First-principles data

* MoO₂Cl₂ on Ge(111) terminated by one Cl atom per surface Ge atom, molecular adsorption, coverage 0.80 nm⁻²: r²SCAN+rVV10 shortest nonbonded distance from adsorbate Mo to surface Cl 4.16 Å, largest change in Mo-O bond length on adsorption 0.002 Å, largest change in Mo-Cl bond length on adsorption 0.001 Å